Simulation summary

Task: estimate the HSE06 (partly with r2SCAN force constants) + T-matrix and Boltzmann transport result for P substituting for Si in 3C-SiC in F-43m, cubic (q = +1, without phonon-carrier scattering) (remark: the same calculation in r2SCAN missed its lab check on dopants that give free carriers; the defect's scattering is probably a little low).
Answer: defect density required to reduce the lattice thermal conductivity by 10% at 300 K 2.2e+20 per cm³

Task: estimate the HSE06 (partly with r2SCAN force constants) + T-matrix and Boltzmann transport result for Mn substituting for Al in AlN (neutral charge state, spin moment 4 μ_B, orientationally averaged) (remark: the same calculation in r2SCAN missed its lab check; leaves out scattering by the defect's spin or reorientation).
Answer: defect density required to reduce the lattice thermal conductivity by 10% at 300 K 4.1e+18 per cm³ and defect density required to reduce the lattice thermal conductivity by 50% at 300 K 6.9e+19 per cm³